Simulation summary

gaseous WOF2, name: difluorooxotungsten by r2SCAN-D4//ωB97X-D3(BJ) (remark: not checked against measurements) -> vertical ionization energy 9.12 eV, first adiabatic ionization energy 8.98 eV, vertical EA 1.19 eV, adiabatic electron affinity 1.49 eV, first VDE of the corresponding monoanion 1.77 eV
baddeleyite (ZrO<sub>2</sub>), C–Ge complex (CO–GeZr), charge +2, on the O site with 3 Zr at 2.05 to 2.16 Å, atom: O with 1 C at 1.28 Å and 2 Zr at 2.21 to 2.46 Å, 1.3 Å from the defect by r2SCAN ΔSCF (remark: such values missed their lab check) -> O 1s binding energy shift with respect to the corresponding site in the pristine bulk 3.05 eV, O 1s core-level binding energy shift relative to the average over O sites in the perfect crystal 2.83 eV, initial-state O 1s binding-energy shift with respect to the corresponding site in the pristine crystal 2.57 eV, final-state contribution to the O 1s core-level shift relative to the same site in the perfect crystal 0.48 eV
a-SiO<sub>2</sub> (4.1 OH/nm²), reaction O-H* + Ru(cymene)(chd) → O-Ru(chd)(cymene·H)* (Ru(cymene)(chd) = (1,3-cyclohexadiene)(p-cymene)ruthenium) at a full inhibitor layer of acetic acid (bound by AcOH + OH* → C2H3O2* + H2O; 3.4 per nm²), supercell area 1.45 nm², p<sub>gas</sub> = 10 Pa by transition-state theory on r2SCAN+rVV10 (remark: not checked against measurements; an unconfirmed saddle; one patch of a glass that a learned potential made; the slab has a lower form; with estimated vibrations) -> log10 of the frequency factor for reaction of the adsorbed molecule in s⁻¹ at 250 °C 12.2, log10 of the rate constant from the adsorbed state in s⁻¹ at 250 °C -14.0
reactant-side complex (gas-phase ligand exchange, TaF<sub>5</sub> + SiH<sub>3</sub>N(CH<sub>3</sub>)<sub>2</sub> → Ta(N(CH<sub>3</sub>)<sub>2</sub>)F<sub>4</sub> + SiH<sub>3</sub>F), S = 0 by r2SCAN-D4//ωB97X-D3(BJ) (remark: not checked against measurements) -> ΔH_298 with respect to the isolated reactants -114.7 kJ/mol